rhombohedral Ge2 Li1 [R3̄m, #166], +3% [0001] uniaxial strain, lateral dimensions fixed / r2SCAN (remark: doubtful) / shortest Li–X distance (X in the first shell): 2.786 Å / longest center-to-vertex distance in the Li coordination polyhedron: 2.886 Å
monoclinic Cr1 Fe3 Li4 O8 [P2/m, #10] / r2SCAN / shortest Li–X distance (X in the first shell): 2.118 Å / longest center-to-vertex distance in the Li coordination polyhedron: 2.154 Å